Crystal	Symmetry	Case	Method	Remark	Result
amorphous SiO2 (4.1 OH/nm²)	-	etch step (*O)3Si(OH) + HF(g) → (*O)2SiF(OH) + *OH (HF breaking the Si-O back bond, with a neighbouring group of the surface as the proton's relay), at a site where one Si atom starts bonded to O at 1.60, O at 1.63, O at 1.64, O at 1.64 Å, 1.45 nm² cell	ωB97M-V//r²SCAN+rVV10 with a CCSD(T) cluster correction	r2SCAN+rVV10 missed its lab check on barriers; a higher saddle may lie on the way; a lower path may exist; one patch of a glass that a learned potential made; one site of one small amorphous model; the saddle covers only a later part of the step; the surface is metastable, as it has a lower form	activation barrier (from the adsorbed state) 2.55 eV; transition-state energy (relative to the separated reactants) 1.98 eV
stepped Ru(10-15) with one Ru atom at a depth of 2.3 Å replaced by Ti	-	-	RPBE on rescaled rev-vdW-DF2 geometries	the same calculation in rev-vdW-DF2 missed its lab check on pure metals	substitution energy (Ti taken from solid Ti, Ru returned to solid Ru) -1.52 eV; segregation energy (from the like site 3.9 Å deep, negative if this site is favored) -0.35 eV
amorphous InGaZnO4 (a-InGaZnO4)	-	O atom (bonded to 1 In, 1 Ga and 2 Zn at 1.82 to 2.43 Å), defect-free, quenched sample 3	LAK on r²SCAN geometries	such values missed their lab check; a learned potential made the glass	quadrupole coupling C_Q of ¹⁷O 3.66 MHz
amorphous Al2O3 with 7.2 OH per nm²	-	reaction Mo(CO)6 → Mo(CO)5* + CO at a full inhibitor layer of hexanethiol (bound by HexSH + OH* → C6H13S* + H2O; 4.5 per nm²), less one molecule per cell,, 1.11 nm² cell	r²SCAN+rVV10	not checked against measurements; from a constrained structure, not a true saddle; one patch of a glass that a learned potential made; the slab has a lower form	transition-state energy (relative to the separated reactants) 2.01 eV; activation barrier (from the adsorbed state) 2.56 eV
interstitial O atom in a stack of orthorhombic Hf0.5Zr0.5O2 sandwiched between W(001) electrodes	-	1.9 Å from the electrode's outer plane at interface 1, 7.5×10¹³ per cm²	HSE06	one site in one model	number of Bader electrons that the electrode gains from the defect -0.94; Bader charge of the O atom -1.37 e
free-standing (-111) slab of monoclinic (P21/c) HfO2 with 6 cation layers	-	2×1 cell, bare, doped with 2 Al for Hf and 1 O vacancy per 87 Å² cell, dopants in the second cation layer	one-shot HSE06 on r²SCAN+rVV10 orbitals and geometries	not checked against measurements; the k-mesh can miss a band edge	ionisation energy (face near the dopants) 7.35 eV; ionisation energy (far face) 7.61 eV; electron affinity (face near the dopants) 1.94 eV; electron affinity (far face) 2.20 eV; theoretical band gap (counting any surface states) 5.41 eV
perovskite-type KTaO3	-	(001) film at -2% biaxial strain, space group P4mm, pseudocubic axes a ≤ b, single domain at 0 K and fixed strain	LDA	the same calculation in r2SCAN+rVV10 missed its lab check; the cell is polar, so this may be a frozen ferroelectric's response; the soft mode is very sensitive to the pseudopotentials	permittivity between fields of ±1 MV/cm (normal to the film) 37.3; polarization induced by 1 MV/cm (normal to the film, in the stiffer sense) 2.77 μC/cm²; energy density stored at 1 MV/cm (normal to the film, in the stiffer sense) 1.32 J/cm³
IrGe	Pnma	r2SCAN structure, axes b < a < c	LAK + Boltzmann transport with a constant mean free path	the same calculation in r2SCAN missed its lab check; so anisotropic that a polycrystal's value can lie far from the mean	ordinary weak-field Hall coefficient at 295 K (negative if electron-like) (field along a) 1.52 ×10⁻¹⁰ m³/C; ordinary weak-field Hall coefficient at 295 K (negative if electron-like) (field along b) 1.41 ×10⁻¹⁰ m³/C; ordinary weak-field Hall coefficient at 295 K (negative if electron-like) (field along c) 2.16 ×10⁻¹⁰ m³/C; ordinary weak-field Hall coefficient at 295 K (negative if electron-like) (averaged over directions) 1.70 ×10⁻¹⁰ m³/C
gaseous Cu(acac)(CNMe)	-	name: (acetylacetonato)(methyl isocyanide)copper	PBE0-D3(BJ)//ωB97X-D3(BJ)	not checked against measurements; the ion is at best metastable; a dipole-bound anion wouldn't show in this basis	adiabatic electron affinity 0.07 eV
the gas-phase dissociation ZnEt2(OH2)⁺ → ZnEt(OH2) + C2H5⁺	-	-	ωB97M-V//ωB97X-D3(BJ)	not checked against measurements	dissociation energy at 0 K 3.35 eV
clean (0001) surface of cobalt	-	band of the S-C stretch of CH2 bonded to C and S (mixed with the skeletal bend at CH2 bonded to C and S; one mode per cell) at the reacting site after the step EtSH → SEt* + H* (EtSH dissociates at a bond to H), 0.8 nm² cell	PBEsol	the product may have lower forms	mean length of the stretching bonds 1.836 Å
CO2/Mo(110)	-	-	RPBE//rev-vdW-DF2	the same calculation in rev-vdW-DF2 missed its lab check on binding energies	harmonic free energy of adsorption at 10 Pa (200 °C) 0.60 eV; harmonic free energy of adsorption at 10 Pa (300 °C) 0.85 eV; harmonic free energy of adsorption at 10 Pa (400 °C) 1.10 eV
p(2×2) asymmetric-dimer reconstruction of clean Si(100)	-	surface Si atom (bonded to H and 3 Si; 0.2 Å below the adsorbate-free surface's top heavy atom) beside reacted GeH4 (split into GeH3 (on Si) and H (on Si)), coverage 0.85 per nm²	r²SCAN on r²SCAN+rVV10 geometries	other products may be lower	Bader charge of Si (ground state) 0.65 e; Bader charge of Si (with the core hole, counting its charge) -0.64 e
AlH(CH3)I* → AlHI* + CH3* reaction on aluminum-terminated γ-TiAl(110)	-	-	r²SCAN+rVV10//rev-vdW-DF2	this method puts whole depositions too far uphill; the slab's lower magnetic state isn't used	reaction energy (each species adsorbed separately) 0.41 eV
β-Si3N4	P63/m	interstitial H, charge 0, spin 1/2, about C3h symmetry, nucleus: N with 3 Si at 1.74 Å, 2.44 Å from the atom with the most spin, mean of 3 alike	HSE06	this charge is never the stable one	isotropic ¹⁴N hyperfine coupling a 5.01 MHz; axial ¹⁴N hyperfine coupling b (A∥ = a + 2b) 2.66 MHz; quadrupole coupling eQVzz/h of ¹⁴N -2.31 MHz; field-gradient asymmetry η 0.08; net spin on the atom (in its Voronoi cell) 0.042 electrons; net s spin on the atom (in its PAW sphere) 0.002 electrons
amorphous oxide with a metal composition of In:Ga:Zn = 1:3:2	-	Ga atom (bonded to 4 O at 1.84 to 1.85 Å), defect-free, quenched sample 7	r2SCAN	such values missed their lab check; a learned potential made the glass	quadrupole coupling C_Q of ⁷¹Ga 9.0 MHz; field-gradient asymmetry η 0.36
CH3NH* → CH3N* + H* on the N-terminated ε-TaN(10-11) surface	-	-	r²SCAN+rVV10//rev-vdW-DF2	the same calculation in rev-vdW-DF2 missed its lab check	activation barrier from the adsorbed reactant 0.85 eV
reaction of H3PO4 with Ge(OH)3–OGe(OH)3 (model compound for GeO2) that cleaves the Ge–O linkage in aqueous solution	-	3 further explicit waters, etchant at 1 mol/L, associative path	r²SCAN-D4/SMD//B3LYP-D4	this method missed its lab check	Gibbs energy of the reactant complex relative to the separated reactants (25 °C) -6.9 kJ/mol; Gibbs energy of the first transition state relative to the separated reactants (Ge-O forms, 25 °C) 14.2 kJ/mol; Gibbs energy of the intermediate relative to the separated reactants (adduct, 25 °C) 5.3 kJ/mol; Gibbs energy of the second transition state relative to the separated reactants (Ge-O breaks and H transfer, 25 °C) 17.6 kJ/mol; Gibbs energy of the product complex relative to the separated reactants (25 °C) 3.4 kJ/mol
amorphous In-Ga-Zn oxide (In:Ga:Zn = 1:1:4)	-	Ga atom (with a share of the trapped electrons; neighbours O at 1.84, 1.92 and 1.95 Å; nearest metal Zn at 2.35 Å; 2.82 Å from the defect) at interstitial H (charge -1; as a hydroxyl; nearest metals Zn at 2.3 Å, In at 2.6 Å, Ga at 2.7 Å, In at 2.8 Å and Ga at 2.8 Å)	LAK ΔSCF on r²SCAN geometries	not checked against measurements; a learned potential made the glass; it may ionize in a larger cell; metals trap two of the electrons, and in HSE06 such forms are almost never as stable as charge +1; without the cell's charged background, about 0.2 eV higher per unit of positive charge	core-level Ga 2p binding-energy shift (relative to its element's mean in the defect-free film) -0.61 eV
Si (Fd-3m) with In on 0.463% of the Si sites (2.3×10²⁰ cm⁻³)	-	periodic array of neutral dopants, at the undoped r2SCAN lattice, no spin-orbit coupling	LAK on r²SCAN geometries	not checked against measurements	shift on doping of the lowest level into which the valence band edge splits -0.293 eV; spectral weight of the lowest level into which the valence band edge splits 17 %; shift on doping of the second-lowest level into which the valence band edge splits 0.099 eV; spectral weight of the second-lowest level into which the valence band edge splits 81 %
gaseous P2H4	-	name: diphosphane	B2GP-PLYP-D3(BJ)//ωB97X-D3(BJ)	-	vertical ionization energy 9.66 eV
amorphous Si-O-C network in which 9% of the atoms are C and none are H (model stoichiometry Si42C10O64)	-	one HF molecule, at one cell's bottleneck, in a ring of 8 Si, 2 C and 6 O atoms, centred 1.92 Å from the nearest atom of the undisturbed glass, closest contact H to O 1.54 Å	rev-vdW-DF2 on r²SCAN+rVV10 geometries	not checked against measurements; the glass is a bond-switching model; for the intact gas, which may also react with the glass	barrier to permeation (highest point of the easiest path through the glass, relative to the free gas) 1.51 eV; barrier to diffusion (highest point of the easiest path through the glass, relative to the lowest site) 1.98 eV
elementary step SiHBr2* → SiBr2* + H* on Si-terminated MoSi2(10-11) (hexagonal phase)	-	-	harmonic transition-state theory on r²SCAN+rVV10//rev-vdW-DF2	the same calculation in rev-vdW-DF2 missed its lab check on barriers; the surface itself rearranges; no saddle, as the path falls straight to the products	log10 of the forward rate constant in s⁻¹ (200 °C) 12.9; log10 of the forward rate constant in s⁻¹ (300 °C) 12.8; log10 of the forward rate constant in s⁻¹ (400 °C) 12.8
amorphous oxide with a metal composition of In:Ga:Zn = 4:1:1	-	O atom (bonded to 3 In and 1 Ga; 2.53 Å from the defect) at interstitial H (charge -1; as a hydroxyl; nearest metals Ga at 2.5 Å, In at 2.6 Å, In at 2.7 Å, Ga at 2.8 Å and In at 3.1 Å)	r2SCAN	such values missed their lab check; a learned potential made the glass; metals trap two of the electrons, and in HSE06 such forms are almost never as stable as charge +1; includes a lasting rearrangement of the glass	quadrupole coupling C_Q of ¹⁷O 3.21 MHz; field-gradient asymmetry η 0.41
the gas-phase dissociative ionization e⁻ + LaCl2(SH) → LaCl2 + SH⁺ + 2 e⁻	-	-	CCSD(T)//ωB97X-D3(BJ)	not checked against measurements	thermochemical threshold energy at 0 K 14.31 eV
unimolecular decomposition of the free ZrOF2 cation to F + ZrOF⁺	-	-	ωB97M-V//ωB97X-D3(BJ)	not checked against measurements	dissociation energy at 0 K 3.21 eV
splitting of Ni(CH2CHCH2)(CH2CHCH)* into Ni(CH2CHCH2)* and CH2CHCH* on the NiSi2(111) surface with silicon as the outermost layer	-	-	harmonic transition-state theory on RPBE//rev-vdW-DF2	-	log10 of the forward rate constant in s⁻¹ (200 °C) 11.0; log10 of the forward rate constant in s⁻¹ (300 °C) 11.3; log10 of the forward rate constant in s⁻¹ (400 °C) 11.6; log10 of the backward rate constant in s⁻¹ (300 °C, per site at unit coverages) 5.6
amorphous organosilica (SiCOH) with a quarter of its siloxane linkages replaced by Si-CH2-Si (represented by Si32C16O48H32)	-	one He atom, at one cell's lowest site, centred 2.35 Å from the nearest atom of the undisturbed glass, closest contact He to H 2.42 Å	rev-vdW-DF2 on r²SCAN+rVV10 geometries	not checked against measurements; the glass is a bond-switching model	solution energy (from the free gas, negative if bound) -0.03 eV
OH-terminated amorphous HfO2 (6.7 OH nm⁻²)	-	reaction [C4H9S]* + MoO2Cl2 → Cl* + [C4H9S]MoO2Cl at a full inhibitor layer of butanethiol (bound by BuSH + OH* → C4H9S* + H2O; 3.3 per nm²), 1.19 nm² cell, gas at 10 Pa	transition-state theory on r²SCAN+rVV10	not checked against measurements; from a constrained structure, not a true saddle; in the adsorbed product the ligand only bridges to the surface; one patch of a glass that a learned potential made; the constraint may raise the top; the products lie above the transition state; with estimated vibrations	log10 of the reverse rate constant in s⁻¹ (400 °C) 12.4
gas-phase dissociative electron attachment e⁻ + GeH3(NHMe) → GeH2(NHMe) + H⁻	-	-	PBE0-D3(BJ)//ωB97X-D3(BJ)	not checked against measurements	thermochemical threshold energy at 0 K 2.66 eV
anatase TiO2	-	W(i)	r²SCAN with HSE06 band edges	a lower state may be missing; a further charge may be stable	highest stable charge 6 e; lowest stable charge 2 e
bixbyite In2O3	-	V(In), charge -2, spin 1/2, on the In site with 6 O at a mean 2.19 Å, about C1 symmetry, nucleus: In with 6 O at 2.13 to 2.23 Å, 4.71 Å from the atom with the most spin	HSE06	this charge is never the stable one	quadrupole coupling eQVzz/h of ¹¹⁵In -100 MHz; field-gradient asymmetry η 0.73; net spin on the atom (in its Voronoi cell) 0.000 electrons; net s spin on the atom (in its PAW sphere) -0.001 electrons; net d spin on the atom (in its PAW sphere) 0.001 electrons